With harmonic transition-state theory on r²SCAN+rVV10//rev-vdW-DF2, we obtain for the reaction HCOO* → CO2* + H* on Mo(110) (remark: the same calculation in rev-vdW-DF2 missed its lab check on barriers) a base-10 logarithm of the forward reaction rate constant in s⁻¹ at 200 °C of 7.7, a base-10 logarithm of the forward reaction rate constant in s⁻¹ at 300 °C of 8.7, a base-10 logarithm of the forward reaction rate constant in s⁻¹ at 400 °C of 9.4 and a log10 of the reverse rate constant in s⁻¹ at 300 °C, per site at unit coverages of 6.1.
Calculations on the reaction Al(C2H5)(acac)* → Al(acac)* + C2H5* on Al/Ir-terminated IrAl(110) (acac: acetylacetonate) with harmonic transition-state theory on RPBE//rev-vdW-DF2 yield a base-10 logarithm of the forward reaction rate constant in s⁻¹ at 200 °C of 13.0, a base-10 logarithm of the forward reaction rate constant in s⁻¹ at 300 °C of 13.1, a base-10 logarithm of the forward reaction rate constant in s⁻¹ at 400 °C of 13.1 and a log10 of the reverse rate constant in s⁻¹ at 300 °C, per site at unit coverages of 3.7.
Calculations on the dissociation of adsorbed CH<sub>3</sub>NH<sub>2</sub> into adsorbed CH<sub>2</sub>NH<sub>2</sub> and H on Ir(111) with harmonic transition-state theory on r²SCAN+rVV10//rev-vdW-DF2 (remark: the same calculation in rev-vdW-DF2 missed its lab check on barriers) yield a base-10 logarithm of the forward reaction rate constant in s⁻¹ at 200 °C of 4.9, a base-10 logarithm of the forward reaction rate constant in s⁻¹ at 300 °C of 6.2, a base-10 logarithm of the forward reaction rate constant in s⁻¹ at 400 °C of 7.1, a log10 of the reverse rate constant in s⁻¹ at 300 °C, per site at unit coverages of 3.6 and a log10 of the reactive sticking coefficient at 300 °C of 0.0.
With harmonic transition-state theory on r²SCAN+rVV10//rev-vdW-DF2, we obtain for the reaction CHNH2* → NH2* + CH* on Ni(111) (remark: the same calculation in rev-vdW-DF2 missed its lab check on barriers) a base-10 logarithm of the forward reaction rate constant in s⁻¹ at 200 °C of 4.9, a base-10 logarithm of the forward reaction rate constant in s⁻¹ at 300 °C of 6.4, a base-10 logarithm of the forward reaction rate constant in s⁻¹ at 400 °C of 7.5 and a log10 of the reverse rate constant in s⁻¹ at 300 °C, per site at unit coverages of 1.4.
With harmonic transition-state theory on r²SCAN+rVV10//rev-vdW-DF2, we obtain for the dissociation of SiF* into F* and Si* on Si-terminated C54 TiSi<sub>2</sub>(111) (remark: the same calculation in rev-vdW-DF2 missed its lab check on barriers; the surface itself rearranges) a base-10 logarithm of the forward reaction rate constant in s⁻¹ at 200 °C of 2.0, a base-10 logarithm of the forward reaction rate constant in s⁻¹ at 300 °C of 3.9, a base-10 logarithm of the forward reaction rate constant in s⁻¹ at 400 °C of 5.2 and a log10 of the reverse rate constant in s⁻¹ at 300 °C, per site at unit coverages of 4.4.
With harmonic transition-state theory on r²SCAN+rVV10//rev-vdW-DF2, we obtain for the reaction Ir(EtCp)(cod)* + H* → Ir(cod)* + EtCpH* on Si-terminated IrSi(011) (axes b < a < c) (EtCpH: 1-ethylcyclopentadiene, cod: 1,5-cyclooctadiene) (remark: the same calculation in rev-vdW-DF2 missed its lab check on barriers; the path may rise further; the barrier may be far too high, as the path may not begin at the reactant's lowest pose; only an estimate, as no saddle converged) a log10 k<sub>fwd</sub> (s⁻¹ per site, unit coverages) at 200 °C of -8.9, a log10 k<sub>fwd</sub> (s⁻¹ per site, unit coverages) at 300 °C of -5.2, a log10 k<sub>fwd</sub> (s⁻¹ per site, unit coverages) at 400 °C of -2.6 and a log10 of the reverse rate constant in s⁻¹ at 300 °C, per site at unit coverages of -27.0.
Calculations on the reaction AlHCl2* → AlHCl* + Cl* on W(110) with harmonic transition-state theory on r²SCAN+rVV10//rev-vdW-DF2 (remark: the same calculation in rev-vdW-DF2 missed its lab check on barriers) yield a base-10 logarithm of the forward reaction rate constant in s⁻¹ at 200 °C of 12.5, a base-10 logarithm of the forward reaction rate constant in s⁻¹ at 300 °C of 12.5, a base-10 logarithm of the forward reaction rate constant in s⁻¹ at 400 °C of 12.5, a log10 of the reverse rate constant in s⁻¹ at 300 °C, per site at unit coverages of 8.8 and a log10 of the reactive sticking coefficient at 300 °C of 0.0.
Calculations on the reaction SiH2F* → SiH2* + F* on Ru/Si-terminated CsCl-type RuSi(110) with harmonic transition-state theory on RPBE//rev-vdW-DF2 yield a base-10 logarithm of the forward reaction rate constant in s⁻¹ at 200 °C of 2.6, a base-10 logarithm of the forward reaction rate constant in s⁻¹ at 300 °C of 4.3, a base-10 logarithm of the forward reaction rate constant in s⁻¹ at 400 °C of 5.5 and a log10 of the reverse rate constant in s⁻¹ at 300 °C, per site at unit coverages of 11.2.
With harmonic transition-state theory on RPBE//rev-vdW-DF2, we obtain for the dissociation of adsorbed PtCl into Pt and Cl adatoms on Si-terminated PtSi(011) (lattice constants b < a < c) (remark: an earlier saddle may be higher) a base-10 logarithm of the forward reaction rate constant in s⁻¹ at 200 °C of 6.6, a base-10 logarithm of the forward reaction rate constant in s⁻¹ at 300 °C of 7.5, a base-10 logarithm of the forward reaction rate constant in s⁻¹ at 400 °C of 8.2 and a log10 of the reverse rate constant in s⁻¹ at 300 °C, per site at unit coverages of 7.8.
Calculations on the surface reaction SiH<sub>2</sub>N(CH<sub>3</sub>)<sub>2</sub>(a) → N(CH<sub>3</sub>)<sub>2</sub>(a) + SiH<sub>2</sub>(a) over Ni-terminated Ni<sub>2</sub>Si(100) (δ phase, axes b < a < c) with harmonic transition-state theory on r²SCAN+rVV10//rev-vdW-DF2 (remark: the same calculation in rev-vdW-DF2 missed its lab check on barriers) yield a base-10 logarithm of the forward reaction rate constant in s⁻¹ at 200 °C of -1.6, a base-10 logarithm of the forward reaction rate constant in s⁻¹ at 300 °C of 0.9, a base-10 logarithm of the forward reaction rate constant in s⁻¹ at 400 °C of 2.6 and a log10 of the reverse rate constant in s⁻¹ at 300 °C, per site at unit coverages of 6.7.
Calculations on the reaction Ni(tmeda)(C2H4)Cl* → Ni(tmeda)Cl* + C2H4* on Al/Ni-terminated NiAl(110) (tmeda: tetramethylethylenediamine) with harmonic transition-state theory on r²SCAN+rVV10//rev-vdW-DF2 (remark: the same calculation in rev-vdW-DF2 missed its lab check on barriers; a bond is so stretched that an adsorbate may be little more than its pieces; only an estimate, as no saddle converged) yield a base-10 logarithm of the forward reaction rate constant in s⁻¹ at 200 °C of 12.2, a base-10 logarithm of the forward reaction rate constant in s⁻¹ at 300 °C of 12.6 and a base-10 logarithm of the forward reaction rate constant in s⁻¹ at 400 °C of 12.8.
With harmonic transition-state theory on rev-vdW-DF2, we obtain for SiHN(CH<sub>3</sub>)<sub>2</sub>* dissociation to N(CH<sub>3</sub>)<sub>2</sub>* and SiH* on the Si termination of ZrSi<sub>2</sub>(021) (c < a < b setting) (remark: this method missed its lab check on barriers) a base-10 logarithm of the forward reaction rate constant in s⁻¹ at 200 °C of 8.7, a base-10 logarithm of the forward reaction rate constant in s⁻¹ at 300 °C of 9.3, a base-10 logarithm of the forward reaction rate constant in s⁻¹ at 400 °C of 9.7 and a log10 of the reverse rate constant in s⁻¹ at 300 °C, per site at unit coverages of 3.1.
With harmonic transition-state theory on rev-vdW-DF2, we obtain for Ru(C<sub>6</sub>H<sub>6</sub>)* → Ru* + C<sub>6</sub>H<sub>6</sub>* on the Ru(0001) surface (remark: this method missed its lab check on barriers; DFT didn't follow the whole path) a base-10 logarithm of the forward reaction rate constant in s⁻¹ at 200 °C of 5.4, a base-10 logarithm of the forward reaction rate constant in s⁻¹ at 300 °C of 6.4, a base-10 logarithm of the forward reaction rate constant in s⁻¹ at 400 °C of 7.1 and a log10 of the reverse rate constant in s⁻¹ at 300 °C, per site at unit coverages of 2.8.
Calculations on the dissociation of adsorbed CH<sub>3</sub>CHCH<sub>2</sub> into adsorbed CH<sub>2</sub>CHCH<sub>2</sub> and H on Cu(111) with harmonic transition-state theory on r²SCAN+rVV10//rev-vdW-DF2 (remark: the same calculation in rev-vdW-DF2 missed its lab check on barriers) yield a base-10 logarithm of the forward reaction rate constant in s⁻¹ at 200 °C of 4.0, a base-10 logarithm of the forward reaction rate constant in s⁻¹ at 300 °C of 5.4, a base-10 logarithm of the forward reaction rate constant in s⁻¹ at 400 °C of 6.4, a log10 of the reverse rate constant in s⁻¹ at 300 °C, per site at unit coverages of 6.4 and a log10 of the reactive sticking coefficient at 300 °C of -5.4.
Calculations on the surface reaction CH<sub>3</sub>CH<sub>2</sub>CH<sub>2</sub>(a) → CH<sub>3</sub>CHCH<sub>2</sub>(a) + H(a) on the N termination of ε-TaN(10-11) with harmonic transition-state theory on optB88-vdW//rev-vdW-DF2 (remark: the same calculation in rev-vdW-DF2 missed its lab check on barriers) yield a base-10 logarithm of the forward reaction rate constant in s⁻¹ at 200 °C of 11.3, a base-10 logarithm of the forward reaction rate constant in s⁻¹ at 300 °C of 11.7, a base-10 logarithm of the forward reaction rate constant in s⁻¹ at 400 °C of 11.9 and a log10 of the reverse rate constant in s⁻¹ at 300 °C, per site at unit coverages of 4.1.
Calculations on the reaction Mo(CO)3* → Mo(CO)2* + CO* on Si-terminated hexagonal MoSi2(10-11) with harmonic transition-state theory on optB88-vdW//rev-vdW-DF2 (remark: the same calculation in rev-vdW-DF2 missed its lab check on barriers; no saddle, and the path may rise further) yield a base-10 logarithm of the forward reaction rate constant in s⁻¹ at 200 °C of 7.5, a base-10 logarithm of the forward reaction rate constant in s⁻¹ at 300 °C of 8.5 and a base-10 logarithm of the forward reaction rate constant in s⁻¹ at 400 °C of 9.2.
Calculations on the elementary step *RhF<sub>6</sub> + *SiH<sub>3</sub> → *RhF<sub>5</sub> + *SiH<sub>3</sub>F on the Si-terminated RhSi(011) surface (MnP structure, b < a < c) with harmonic transition-state theory on rev-vdW-DF2 (remark: this method missed its lab check on barriers; only an estimate, as no saddle converged) yield a log10 k<sub>fwd</sub> (s⁻¹ per site, unit coverages) at 200 °C of 5.3, a log10 k<sub>fwd</sub> (s⁻¹ per site, unit coverages) at 300 °C of 6.6, a log10 k<sub>fwd</sub> (s⁻¹ per site, unit coverages) at 400 °C of 7.5 and a log10 of the reverse rate constant in s⁻¹ at 300 °C, per site at unit coverages of -8.8.
Calculations on loss of one H atom from adsorbed CH<sub>3</sub>NHCH to the surface, forming CH<sub>3</sub>NHC* and H*, on Si-terminated CoSi<sub>2</sub>(111) with harmonic transition-state theory on RPBE//rev-vdW-DF2 yield a base-10 logarithm of the forward reaction rate constant in s⁻¹ at 200 °C of 6.7, a base-10 logarithm of the forward reaction rate constant in s⁻¹ at 300 °C of 8.0, a base-10 logarithm of the forward reaction rate constant in s⁻¹ at 400 °C of 9.0 and a log10 of the reverse rate constant in s⁻¹ at 300 °C, per site at unit coverages of 5.7.
With harmonic transition-state theory on rev-vdW-DF2, we obtain for the dissociation of adsorbed Rh(C<sub>2</sub>H<sub>5</sub>)(PF<sub>3</sub>)<sub>2</sub> into adsorbed Rh(C<sub>2</sub>H<sub>4</sub>)(PF<sub>3</sub>)<sub>2</sub> and H on Rh(111) (remark: this method missed its lab check on barriers) a base-10 logarithm of the forward reaction rate constant in s⁻¹ at 200 °C of 7.3, a base-10 logarithm of the forward reaction rate constant in s⁻¹ at 300 °C of 8.2, a base-10 logarithm of the forward reaction rate constant in s⁻¹ at 400 °C of 8.8 and a log10 of the reverse rate constant in s⁻¹ at 300 °C, per site at unit coverages of 5.6.
Calculations on the reaction Co(cyclo[CCHCHCHCH])(Cp)* → Co(Cp)* + cyclo[CCHCHCHCH]* on Co(0001) with harmonic transition-state theory on RPBE//rev-vdW-DF2 (remark: the saddle has no imaginary mode on a rigid slab) yield a base-10 logarithm of the forward reaction rate constant in s⁻¹ at 200 °C of 6.1, a base-10 logarithm of the forward reaction rate constant in s⁻¹ at 300 °C of 7.4, a base-10 logarithm of the forward reaction rate constant in s⁻¹ at 400 °C of 8.3 and a log10 of the reverse rate constant in s⁻¹ at 300 °C, per site at unit coverages of 10.6.
With harmonic transition-state theory on optB88-vdW//rev-vdW-DF2, we obtain for the reaction Ti(C2H5)I3* → TiI3* + C2H5* on Al-terminated Al3Ti(110) (remark: the same calculation in rev-vdW-DF2 missed its lab check on barriers; the saddle has no imaginary mode on a rigid slab) a base-10 logarithm of the forward reaction rate constant in s⁻¹ at 200 °C of 9.6, a base-10 logarithm of the forward reaction rate constant in s⁻¹ at 300 °C of 10.3, a base-10 logarithm of the forward reaction rate constant in s⁻¹ at 400 °C of 10.7 and a log10 of the reverse rate constant in s⁻¹ at 300 °C, per site at unit coverages of 9.1.
Calculations on the reaction AlH(N(CH3)2)2* → AlH(N(CH3)2)* + N(CH3)2* on Al-terminated RuAl(100) with harmonic transition-state theory on RPBE//rev-vdW-DF2 yield a base-10 logarithm of the forward reaction rate constant in s⁻¹ at 200 °C of 0.3, a base-10 logarithm of the forward reaction rate constant in s⁻¹ at 300 °C of 2.7, a base-10 logarithm of the forward reaction rate constant in s⁻¹ at 400 °C of 4.3, a log10 of the reverse rate constant in s⁻¹ at 300 °C, per site at unit coverages of 8.6 and a log10 of the reactive sticking coefficient at 300 °C of -0.9.
With harmonic transition-state theory on RPBE//rev-vdW-DF2, we obtain for the reaction Sc(CH3)Cp2* + H* → ScCp2* + CH4* on Al/Sc-terminated Al3Sc(111) (remark: the barrier may be far too high, as the path may not begin at the reactant's lowest pose) a log10 k<sub>fwd</sub> (s⁻¹ per site, unit coverages) at 200 °C of 4.8, a log10 k<sub>fwd</sub> (s⁻¹ per site, unit coverages) at 300 °C of 6.5, a log10 k<sub>fwd</sub> (s⁻¹ per site, unit coverages) at 400 °C of 7.6 and a log10 of the reverse rate constant in s⁻¹ at 300 °C, per site at unit coverages of -1.1.
With harmonic transition-state theory on optB88-vdW//rev-vdW-DF2, we obtain for AlH(CH<sub>3</sub>)<sub>2</sub>Cl* + CoCl* → Al(CH<sub>3</sub>)<sub>2</sub>Cl* + CoHCl* on CoAl(110) (Al/Co termination) (remark: the same calculation in rev-vdW-DF2 missed its lab check on barriers; the program warned about an electronic state; the path may rise further; only an estimate, as no saddle converged) a log10 k<sub>fwd</sub> (s⁻¹ per site, unit coverages) at 200 °C of 3.4, a log10 k<sub>fwd</sub> (s⁻¹ per site, unit coverages) at 300 °C of 4.8, a log10 k<sub>fwd</sub> (s⁻¹ per site, unit coverages) at 400 °C of 5.7 and a log10 of the reverse rate constant in s⁻¹ at 300 °C, per site at unit coverages of 4.6.